Calculated properties

- a-InGaZnO (In:Ga:Zn = 5:1:3), O atom (bonded to 3 In; 3.98 Å from the defect) at an O vacancy holding one H (charge -1; as H on metal; the missing O was bonded to 2 In, 1 Ga and 1 Zn; nearest metals Ga at 1.8 Å, In at 2.1 Å, In at 2.2 Å, Zn at 2.2 Å and In at 3.5 Å): HSE06 on r2SCAN geometries (remark: such values missed their lab check; a learned potential made the glass; it may ionize in a larger cell; metals trap two of the electrons, and in HSE06 such forms are almost never as stable as charge +1; the sign means little, as η is near 1) quadrupole coupling C_Q of ¹⁷O -4.26 MHz
- amorphous Ga-Zn-O with Ga:Zn = 1:5, O atom (of a hydroxyl; neighbours Ga at 1.87 Å (which has 4 O), Zn at 2.16 Å (5 O); H at 0.971 Å; 0.97 Å from the defect) at interstitial H (charge -1; as a hydroxyl; nearest metals Ga at 2.3 Å, Zn at 2.6 Å, Zn at 2.7 Å, Ga at 2.7 Å and Ga at 3.4 Å): r2SCAN (remark: such values missed their lab check; a learned potential made the glass; metals trap two of the electrons, and in HSE06 such forms are almost never as stable as charge +1) quadrupole coupling C_Q of ¹⁷O -6.64 MHz, field-gradient asymmetry η 0.50
- amorphous In-Ga oxide (In:Ga = 1:1), O atom (bonded to 2 In and 1 Ga; 3.37 Å from the defect) at an O vacancy (charge 0; the missing O was bonded to 3 Ga; nearest metals Ga at 1.4 Å, Ga at 1.9 Å, Ga at 2.3 Å, In at 3.4 Å and Ga at 3.7 Å): LAK on r2SCAN geometries (remark: such values missed their lab check; a learned potential made the glass) quadrupole coupling C_Q of ¹⁷O 5.02 MHz
- amorphous In-Zn-O with In:Zn = 1:5, O atom (bonded to 4 Zn; 3.32 Å from the defect) at an O vacancy (charge 0; the missing O was bonded to 2 In and 2 Zn; nearest metals In at 1.7 Å, Zn at 1.9 Å, Zn at 2.1 Å, In at 2.9 Å and Zn at 3.2 Å): HSE06 on r2SCAN geometries (remark: such values missed their lab check; a learned potential made the glass; it may ionize in a larger cell) quadrupole coupling C_Q of ¹⁷O -1.48 MHz
- amorphous Ga-Zn oxide (Ga:Zn = 1:2), O atom (bonded to 2 Ga and 2 Zn; 2.57 Å from the defect) at an O vacancy holding one H (charge -1; as H on metal; the missing O was bonded to 1 Ga and 2 Zn; nearest metals Zn at 1.5 Å, Ga at 1.6 Å, Zn at 1.9 Å, Ga at 3.2 Å and Zn at 3.2 Å): r2SCAN (remark: such values missed their lab check; a learned potential made the glass; metals trap two of the electrons, and in HSE06 such forms are almost never as stable as charge +1) quadrupole coupling C_Q of ¹⁷O 2.82 MHz, field-gradient asymmetry η 0.81
- a-InGaZnO (In:Ga:Zn = 4:2:3), O atom (bonded to 2 In and 2 Zn; 2.75 Å from the defect) at an O vacancy (charge +2; the missing O was bonded to 1 In, 1 Ga and 1 Zn; nearest metals In at 2.3 Å, Zn at 2.7 Å, Zn at 2.7 Å, Ga at 3.2 Å and Ga at 3.4 Å): HSE06 on r2SCAN geometries (remark: such values missed their lab check; a learned potential made the glass; includes a lasting rearrangement of the glass; the sign means little, as η is near 1) quadrupole coupling C_Q of ¹⁷O -1.29 MHz
- non-crystalline InGaZnO4 formed by cooling at 3 kelvin per picosecond, O atom (bonded to 2 In, 1 Ga and 1 Zn at 1.90 to 2.15 Å), no defects, quench #6: HSE06 on r2SCAN geometries (remark: such values missed their lab check; a learned potential made the glass) quadrupole coupling C_Q of ¹⁷O -2.15 MHz
- amorphous In-Zn-O with In:Zn = 1:2, O atom (bonded to 3 In and 1 Zn at 2.04 to 2.40 Å), no defects, quench #4: r2SCAN (remark: such values missed their lab check; a learned potential made the glass) quadrupole coupling C_Q of ¹⁷O 4.54 MHz, field-gradient asymmetry η 0.49
- amorphous In-Zn oxide (In:Zn = 2:1), O atom (bonded to 1 In and 3 Zn at 1.92 to 2.14 Å), defect-free, quenched sample 6: HSE06 on r2SCAN geometries (remark: such values missed their lab check; a learned potential made the glass) quadrupole coupling C_Q of ¹⁷O 4.20 MHz
- amorphous In-Ga-O with In:Ga = 1:2, O atom (bonded to 2 In and 2 Ga; 2.46 Å from the defect) at an O vacancy holding one H (charge -1; as H on metal; the missing O was bonded to 1 In and 2 Ga; nearest metals Ga at 1.6 Å, In at 1.7 Å, Ga at 2.1 Å, Ga at 3.2 Å and Ga at 3.8 Å): HSE06 on r2SCAN geometries (remark: such values missed their lab check; a learned potential made the glass; metals trap two of the electrons, and in HSE06 such forms are almost never as stable as charge +1) quadrupole coupling C_Q of ¹⁷O -2.77 MHz
- amorphous In-Ga-Zn oxide (In:Ga:Zn = 3:2:1), O atom (bonded to 1 In and 2 Ga; to 2 In and 2 Ga without the defect; 2.20 Å from the defect) at interstitial H (charge -1; as a hydroxyl; nearest metals Zn at 2.4 Å, Zn at 2.6 Å, Ga at 2.7 Å, In at 2.7 Å and In at 3.0 Å): LAK on r2SCAN geometries (remark: such values missed their lab check; a learned potential made the glass; metals trap two of the electrons, and in HSE06 such forms are almost never as stable as charge +1; includes a lasting rearrangement of the glass) quadrupole coupling C_Q of ¹⁷O 4.13 MHz
- amorphous In-Ga-O with In:Ga = 1:5, O atom (bonded to 3 Ga; 2.43 Å from the defect) at an O vacancy holding one H (charge -1; as H on metal; the missing O was bonded to 1 In and 2 Ga; nearest metals Ga at 1.7 Å, In at 1.8 Å, Ga at 2.2 Å, Ga at 3.2 Å and Ga at 3.3 Å): HSE06 on r2SCAN geometries (remark: such values missed their lab check; a learned potential made the glass; metals trap two of the electrons, and in HSE06 such forms are almost never as stable as charge +1) quadrupole coupling C_Q of ¹⁷O 4.35 MHz
- a-InGaZnO (In:Ga:Zn = 1:1:4), O atom (bonded to 1 Ga and 2 Zn; 2.37 Å from the defect) at interstitial H (charge +1; as a hydroxyl; nearest metals Zn at 2.3 Å, Ga at 2.4 Å, Zn at 2.5 Å, Ga at 2.6 Å and Zn at 3.1 Å): r2SCAN (remark: such values missed their lab check; a learned potential made the glass; includes a lasting rearrangement of the glass; the sign means little, as η is near 1) quadrupole coupling C_Q of ¹⁷O -4.14 MHz, field-gradient asymmetry η 0.96
- a-InGaZnO (In:Ga:Zn = 2:1:2), O atom (bonded to 2 In and 1 Zn; 2.61 Å from the defect) at interstitial H (charge -1; as H on metal; nearest metals Zn at 1.6 Å, In at 2.1 Å, In at 2.6 Å, In at 3.0 Å and In at 3.4 Å): HSE06 on r2SCAN geometries (remark: such values missed their lab check; a learned potential made the glass; usually not the lowest form at this charge; the sign means little, as η is near 1) quadrupole coupling C_Q of ¹⁷O 5.74 MHz
- amorphous In-Zn-O with In:Zn = 1:3, O atom (bonded to 4 Zn at 1.89 to 2.02 Å), no defects, quench #6: HSE06 on r2SCAN geometries (remark: such values missed their lab check; a learned potential made the glass) quadrupole coupling C_Q of ¹⁷O -2.69 MHz
- a-InGaZnO (In:Ga:Zn = 1:3:6), O atom (bonded to 2 In and 2 Zn; 2.69 Å from the defect) at an O vacancy holding one H (charge +1; as H on metal; the missing O was bonded to 3 In and 1 Zn; nearest metals In at 2.2 Å, In at 2.5 Å, Zn at 2.5 Å, In at 2.5 Å and In at 3.0 Å): LAK on r2SCAN geometries (remark: such values missed their lab check; a learned potential made the glass) quadrupole coupling C_Q of ¹⁷O -1.54 MHz
- Ga2O3 (amorphous), O atom (bonded to 3 Ga; 2.76 Å from the defect) at an O vacancy holding two H (charge 0; as two H on metals; the missing O was bonded to 3 Ga; nearest metals Ga at 1.8 Å, Ga at 1.9 Å, Ga at 2.0 Å, Ga at 2.8 Å and Ga at 3.2 Å): LAK on r2SCAN geometries (remark: such values missed their lab check; a learned potential made the glass) quadrupole coupling C_Q of ¹⁷O 5.39 MHz
- amorphous In-Ga-O with In:Ga = 2:1, O atom (bonded to 1 In and 3 Ga; 2.68 Å from the defect) at an O vacancy holding two H (charge 0; as two H on metals; the missing O was bonded to 1 In and 2 Ga; nearest metals Ga at 2.0 Å, Ga at 2.1 Å, In at 2.4 Å, In at 2.9 Å and Ga at 3.6 Å): HSE06 on r2SCAN geometries (remark: such values missed their lab check; a learned potential made the glass) quadrupole coupling C_Q of ¹⁷O 2.33 MHz
- amorphous In-Ga oxide (In:Ga = 3:1), O atom (bonded to 4 In; to 3 In without the defect; 3.23 Å from the defect) at an O vacancy holding one H (charge +1; as H on metal; the missing O was bonded to 4 In; nearest metals In at 2.2 Å, In at 2.3 Å, In at 2.3 Å, In at 2.4 Å and In at 3.6 Å): HSE06 on r2SCAN geometries (remark: such values missed their lab check; a learned potential made the glass) quadrupole coupling C_Q of ¹⁷O 1.15 MHz
- amorphous Ga-Zn-O with Ga:Zn = 2:1, O atom (bonded to 2 Ga and 1 Zn; 2.99 Å from the defect) at an O vacancy with one H 3.6 Å away (charge -1; as H on metal; the missing O was bonded to 2 Ga and 1 Zn; the metals nearest to the vacant site are Ga at 1.5 Å, Ga at 1.6 Å, Zn at 2.1 Å, Ga at 3.2 Å and Ga at 3.2 Å): LAK on r2SCAN geometries (remark: such values missed their lab check; a learned potential made the glass; metals trap two of the electrons; includes a lasting rearrangement of the glass) quadrupole coupling C_Q of ¹⁷O 4.24 MHz
- a-InGaZnO (In:Ga:Zn = 1:4:1), O atom (bonded to 3 Ga at 1.84 to 1.91 Å), no defects, quench #5: HSE06 on r2SCAN geometries (remark: such values missed their lab check; a learned potential made the glass) quadrupole coupling C_Q of ¹⁷O 6.30 MHz
- a-InGaZnO (In:Ga:Zn = 1:2:1), O atom (bonded to 2 In, 1 Ga and 1 Zn at 1.95 to 2.24 Å), no defects, quench #7: r2SCAN (remark: such values missed their lab check; a learned potential made the glass) quadrupole coupling C_Q of ¹⁷O -1.07 MHz, field-gradient asymmetry η 0.80
- a-InGaZnO (In:Ga:Zn = 3:1:2), O atom (bonded to 3 In and 1 Zn; 2.86 Å from the defect) at interstitial H (charge -1; as H on metal; nearest metals In at 1.8 Å, Zn at 2.0 Å, Ga at 2.7 Å, In at 2.8 Å and Zn at 2.9 Å): LAK on r2SCAN geometries (remark: such values missed their lab check; a learned potential made the glass; usually not the lowest form at this charge; includes a lasting rearrangement of the glass) quadrupole coupling C_Q of ¹⁷O 1.43 MHz
- amorphous In-Zn-O with In:Zn = 1:1, O atom (bonded to 1 In and 3 Zn; 3.14 Å from the defect) at an O vacancy with one H 3.6 Å away (charge -1; as H on metal; the missing O was bonded to 1 In and 3 Zn; the metals nearest to the vacant site are In at 2.0 Å, Zn at 2.1 Å, In at 2.4 Å, In at 2.6 Å and Zn at 3.1 Å): LAK on r2SCAN geometries (remark: such values missed their lab check; a learned potential made the glass; it may ionize in a larger cell; metals trap two of the electrons, and in HSE06 such forms are almost never as stable as charge +1) quadrupole coupling C_Q of ¹⁷O -2.79 MHz